Calculated properties

Mn-Ag compound Mn3Ag2 (space group I4/mmm) by PET-OMat-S (machine-learned potential) (remark: without LO-TO splitting) → top zone-centre optical mode 230 cm⁻¹
Cr-Al-Ga compound Cr3Al4Ga4 (space group Cm) by PET-OMat-S (machine-learned potential) (remark: without LO-TO splitting) → top zone-centre optical mode 370 cm⁻¹
Al5N4As (space group R-3m) by HSE06 hybrid DFT (remark: without LO-TO splitting) → top zone-centre optical mode 841 cm⁻¹
Nb2Mo5 (space group I4/mmm) by SevenNet-l3i5 (machine-learned potential) (remark: without LO-TO splitting) → top zone-centre optical mode 198 cm⁻¹
Dy-Cu-Pb compound DyCu2Pb (space group Fm-3m) by r2SCAN meta-GGA (remark: without LO-TO splitting) → top zone-centre optical mode 141 cm⁻¹
V2AgO6 (vanadium silver oxide) (space group P-1) by PET-OMat-S (machine-learned potential) (remark: without LO-TO splitting) → top zone-centre optical mode 901 cm⁻¹
AsCl5 (space group P21/c) by rVV10 (remark: without LO-TO splitting) → top zone-centre optical mode 385 cm⁻¹
HfTaGe (hafnium tantalum germanide) (space group I4/mmm) by MACE-MPA-0 (machine-learned potential) (remark: without LO-TO splitting) → top zone-centre optical mode 225 cm⁻¹
Pd-Pb compound Pd7Pb (space group Fm-3m) by DFT-LDA (remark: without LO-TO splitting) → top zone-centre optical mode 222 cm⁻¹
Ru-Co-Cu compound Ru6CoCu (space group Pm-3) by MACE-MPA-0 (machine-learned potential) (remark: without LO-TO splitting) → top zone-centre optical mode 310 cm⁻¹
Mg3BN3 (space group P4/mmm) by DFT (PBEsol) (remark: without LO-TO splitting) → top zone-centre optical mode 1740 cm⁻¹
BeCdSe2 (beryllium cadmium selenide) (space group I-42d) by DFT (PBEsol) (remark: without LO-TO splitting) → top zone-centre optical mode 503 cm⁻¹
Cs2AuSb (cesium gold antimonide) (space group Cmcm) by PET-OMat-S (machine-learned potential) (remark: without LO-TO splitting) → top zone-centre optical mode 162 cm⁻¹
KGaSnS4 (potassium gallium tin sulfide) (space group I-4) by SevenNet-l3i5 (machine-learned potential) (remark: without LO-TO splitting) → top zone-centre optical mode 342 cm⁻¹
Pt-Au compound Pt3Au8 (space group C2/m) by EAM (force field) (remark: without LO-TO splitting) → top zone-centre optical mode 131 cm⁻¹
Fe-W compound FeW3 (space group Fm-3m) by DFT-LDA (remark: without LO-TO splitting) → top zone-centre optical mode 209 cm⁻¹
MgSc2S4 (space group R-3m) by rev-vdW-DF2 (remark: without LO-TO splitting) → top zone-centre optical mode 460 cm⁻¹
La2ZrO2 (lanthanum zirconium oxide) (space group I4/mmm) by HSE06 hybrid DFT (remark: without LO-TO splitting) → top zone-centre optical mode 466 cm⁻¹
CuCdAlSe3 (copper cadmium aluminum selenide) (space group Cm) by SevenNet-l3i5 (machine-learned potential) (remark: without LO-TO splitting) → top zone-centre optical mode 351 cm⁻¹
BaLaRu2O6 (barium lanthanum ruthenium oxide) (space group P4/mmm) by PET-OMat-S (machine-learned potential) (remark: without LO-TO splitting) → top zone-centre optical mode 612 cm⁻¹
W-Cu compound WCu8 (space group I4/mmm) by DFT (PBEsol) (remark: without LO-TO splitting) → top zone-centre optical mode 236 cm⁻¹
Ca-Mg-Cu-Ga compound Ca2MgCu4Ga3 (space group P-4m2) by PET-OMat-S (machine-learned potential) (remark: without LO-TO splitting) → top zone-centre optical mode 248 cm⁻¹
Li-Cu compound Li4Cu3 (space group I4/mmm) by r2SCAN meta-GGA (remark: without LO-TO splitting) → top zone-centre optical mode 358 cm⁻¹
NaPtTl2F6 (sodium platinum thallium fluoride) (space group I4/mmm) by SevenNet-0 (machine-learned potential) (remark: doubtful; without LO-TO splitting) → top zone-centre optical mode 444 cm⁻¹